Calculated properties

Q: What does transition-state theory on r2SCAN+rVV10 (no better than guessing on published processes) give for the initial uptake of HfCl4 after the inhibitor aniline (100 Pa; a layer with a one-molecule gap in each cell wherever it stays) on bare Cu(100) surface relative to amorphous SiO2 with 4.1 OH nm⁻² (precursor supplied at 10 Pa) (remark: this method missed its lab check on sticking probabilities; first steps on ideal surfaces, not a film's selectivity; one patch of a glass that a learned potential made; the slab has a lower form; this approach missed its lab check on selectivity; uptake on Cu(100) may be too high)?
A: The log10 of the uptake rate ratio of Cu(100) to SiO2 at 150 °C is 0.0 and the log10 of the uptake rate ratio of Cu(100) to SiO2 at 250 °C is 0.0.